Ag3 Cd2 Pd4 (space group Immm)
functional: MS-PBEl
remark: doubtful: it includes the strain energy of another functional's geometry
mixing enthalpy with respect to I4/mmm Pd<sub>4</sub>Ag<sub>5</sub> and I4/mmm Pd<sub>4</sub>Cd<sub>5</sub>: -33.42 meV per atom